compound	symmetry	theory	result
Ti2NbZn	I4/mmm	vdW-DF2	lowest optical phonon at the zone centre (negative if imaginary) 144.5 cm⁻¹
P₂SSe₂	C2/m	r²SCAN+D3(BJ)	formation energy -0.03 eV/atom